Calculated properties

Q: What does HSE06 give for MgGa$_{8}$ in I4/mmm, #139?
A: The heat of formation is 0.01 eV atom⁻¹.